First-principles data

Crystal	Case	Theory	Remark	Lattice relaxation energy in charge state 0, starting from the relaxed structure of charge state +1 [eV]
m-HfO₂	H–H complex (Hᵢ–Hᵢ), total magnetic moment 1 μB for q = +1 and 0 μB for q = 0, metastable configuration at q = +1	r²SCAN	one charge is never the lowest (negative U); such values missed their lab check	4.15